Simulation summary

crystal	symmetry	theory	total-energy difference E − E_P6322 [meV atom⁻¹]
SiS2 (silicon disulfide)	Pa-3	r²SCAN+D3(BJ)	194.4